DFT results

- Sn4Au3CuSb4 in #215: PBEsol shear modulus (Hill average) 10.60 GPa, Young's modulus (Hill average) 30.42 GPa, highest zone-centre vibration of the computed cell 133.6 cm⁻¹, energy of mixing from AuSnSb and CuSnSb in the F-43m structure 7.331 meV/atom, Poisson's ratio (Hill average) 0.435
- YCaPS in #160: PBEsol energy of formation -1.87 eV/atom
- TiHf2Se4Te2 in #156: LDA (remark: doubtful: it includes the strain energy of another functional's geometry) energy of formation -1.08 eV/atom
- CsNaAsH in P3m1: PET-OMat-S (machine-learned potential) (remark: without LO-TO splitting) top optical phonon 1953 cm-1
- TiTe2 in P63mc, +3% biaxial strain in the (0001) plane: LDA density of states within about 0.2 eV of the Fermi level 0.516 states/eV per atom, energy relative to the unstrained cell 13.94 meV/atom, mean in-plane stress, positive in tension 2.751 GPa
- In2GaP2Sb in Cm: PET-OMat-S (machine-learned potential) (remark: without LO-TO splitting) top optical phonon 327 cm-1
- lithium oxide in #225, +1% strain applied along the [001] axis: DD-RSH-CAM calculated smallest direct gap 9.105 eV
- Pd3VTi2Ge3 in #38: HSE03 (remark: not the ground state; doubtful) calculated band gap 0.00 eV